gaseous Mo(CH3CH(CH3)O)Cl3; PW6B95-D3(BJ)//ωB97X-D3(BJ) (remark: the singlet is spin-contaminated, so the true gap may be twice this); energy of the singlet relative to the triplet: 31.9 kJ/mol
gaseous MoI4; PW6B95-D3(BJ)//ωB97X-D3(BJ) (remark: the singlet is spin-contaminated, so the true gap may be twice this); energy of the singlet relative to the triplet: 30.6 kJ/mol
gaseous IrCp; PW6B95-D3(BJ)//ωB97X-D3(BJ) (remark: the singlet is spin-contaminated, so the true gap may be twice this; strong spin-orbit coupling is left out); energy of the singlet relative to the triplet: 26.3 kJ/mol
gaseous PtF6; ωB97M-V//ωB97X-D3(BJ) (remark: the singlet is spin-contaminated, so the true gap may be twice this; strong spin-orbit coupling is left out); energy of the singlet relative to the triplet: 18.5 kJ/mol
gaseous NiH(tmeda)Cl, tmeda: tetramethylethylenediamine; PBE0-D3(BJ)//ωB97X-D3(BJ) (remark: a ground state's spin is unsure); energy of the singlet relative to the triplet: 8.5 kJ/mol